Simulation summary

formula; system; method; remark; O 1s XPS binding energy shift (initial-state approximation) referenced to the mean of all O sites in the defect-free film [eV]; ΔE_B(O 1s, initial state) with respect to the same site in the defect-free cell [eV]
a-InGaZnO4; "O atom (bonded to 3 In and 1 Zn; 2.43 Å from the defect) at an O vacancy (charge 0; the missing O was bonded to 1 In and 3 Zn; nearest metals In at 1.5 Å, Zn at 2.0 Å, Zn at 2.1 Å, Zn at 2.2 Å and Ga at 3.9 Å)"; r²SCAN; "not checked against measurements; a learned potential made the glass; with the core hole its sign may differ"; -0.26; 0.24